Computed values

bixbyite In2O3 | DFT (r2SCAN) | density 7.03 g/cm³ | energy above competing phases -516 meV/atom | cohesive energy 4.50 eV/atom; vs measured: density = 7.12 g/cm³ (cubic), cohesive energy = 4.46 eV per atom (heats of formation)
Ti4Al3 (P6/mmm), (11-21) surface | DFT (r2SCAN) | surface energy 2.1 J/m2